crystal & symmetry & system & method & remark & ⁹¹Zr isotropic hyperfine coupling constant [MHz] \\
\hline
monoclinic ZrO2 & P21/c & Cl on O's site next to a vacancy of O, charge +2, spin 1/2, on the O site with 3 Zr at a mean 2.09 Å and the O site with 3 Zr at a mean 2.09 Å, about C1 symmetry, nucleus: Zr with 5 O at 2.02 to 2.14 Å and 1 Cl at 2.43 Å, 3.61 Å from the atom with the most spin & HSE06 hybrid DFT & hardly checked against measurements for such a metal; much of the isotropic part may be the PAW potential's error; the isotropic part is numerically unsure by about 3 MHz; the orbital term is left out, and may be large; the isotropic part lacks core polarization & -2.99 \\
HfO4Zr & Pc & aluminum-scandium pair (AlZr–ScHf), polar orthorhombic phase, Hf and Zr in alternate (001) planes, charge -1, spin 1/2, about C1 symmetry, nucleus: Zr with 7 O at 2.01 to 2.41 Å, 2.41 Å from the atom with the most spin & r2SCAN on HSE06 geometries & this charge is never the stable one; the isotropic part is numerically unsure by about 3 MHz; the isotropic part lacks core polarization; in a test radical the isotropic part was over 25% off the all-electron value & 6.93 \\
zircon (O4SiZr) & - & lanthanum-hydrogen pair (La_Zr–H_i), charge +2, spin 1, about C1 symmetry, nucleus: Zr with 8 O at 2.05 to 2.31 Å, 8.31 Å from the atom with the most spin & HSE06 hybrid DFT & the defect's images may have set the spin's place; the isotropic part is numerically unsure by about 3 MHz; the isotropic part lacks core polarization & 5.27 \\